First-principles data

Q: What does GGA-PBEsol give for Ag$_{2}$GeSSe$_{2}$ [#36] (ε$_{biax}$ = -2.4% in the (001) plane)?
A: The volume is 23.0 Å³ per atom.

Q: What does LDA give for Heusler Fe$_{2}$MnSi?
A: The density of states within about 0.2 eV of the Fermi level is 1.009 states/eV per atom, the mean Fermi velocity is 1.378 10⁵ m/s, the spin polarisation near the Fermi level is 95.51 % and the largest spin moment on one atom is 2.319 μB.

Task: estimate the optB88-vdW result for WFe2Ni5 [I4/mmm].
Answer: magnetic moment 0.68 μB per atom

Q: What does TASK give for PtRh$_{3}$Mg$_{2}$ [#166] (external pressure of 2.5 GPa)?
A: The computed band gap is 0.00 eV.

Task: estimate the HSE result for NbAlPb$_{2}$O$_{6}$ [#225] (at the lattice parameters of Ba$_{2}$AlNbO$_{6}$).
Answer: mean distance to the nearest neighbour 2.141 Å and mean distance from the Pb site to its 12 nearest neighbours 2.810 Å

Task: estimate the HSE result for KPH [P1].
Answer: electron effective mass 0.49 electron masses

Q: What does GGA-PBEsol give for Al$_{2}$PdCaGe [#107]?
A: The lowest optical phonon at the zone centre (negative if imaginary) is 125.5 cm⁻¹.

Task: estimate the PET-OMat-S (machine-learned potential) result for Be2SbN3 [Cmc21].
Answer: bulk modulus 162 GPa

Q: What does PET-OMat-S (machine-learned potential) give for Sc$_{4}$GaC$_{2}$Bi [#187] (remark: without LO-TO splitting)?
A: The highest zone-center phonon is 518 cm⁻¹.

Task: estimate the r²SCAN result for Au$_{2}$VNb$_{3}$ [#2].
Answer: volume 16.9 Å³ per atom

Task: estimate the GGA-PBEsol result for LiAcFeH6 [P3m1] (-0.5% uniaxial strain along [0001]).
Answer: volume 9.6 Å³ per atom

Task: estimate the LDA result for Zr$_{3}$S [#182].
Answer: volume 20.7 Å³ per atom